DFT results

Al1 N1, Hf_Al-V_N associate, charge 0, spin 1, about Cs symmetry, nucleus: Al with 3 N at 1.89 to 1.92 Å, 2.84 Å from the atom with the most spin | HSE06 | quadrupole coupling eQVzz/h of ²⁷Al: 6.58 MHz | field-gradient asymmetry η: 0.01 | net spin on the atom (in its Voronoi cell): 0.220 electrons | net s spin on the atom (in its PAW sphere): 0.018 electrons | net p spin on the atom (in its PAW sphere): 0.040 electrons | net d spin on the atom (in its PAW sphere): 0.012 electrons
corundum (Al2O3), C_O-Y_Al associate, charge 0, spin 1, about C1 symmetry, nucleus: Al with 5 O at 1.86 to 1.99 Å and 1 C at 1.96 Å, 1.96 Å from the atom with the most spin | DD-PBE0 on HSE06 geometries | quadrupole coupling eQVzz/h of ²⁷Al: -8.76 MHz | net spin on the atom (in its Voronoi cell): 0.046 electrons